Calculated properties

AgTbPo2 (space group P2_12_12_1), temperature: 300 | Boltzmann equation in r²SCAN | mean relative phonon linewidth at 300 K (BTE, r2SCAN): 8.4 %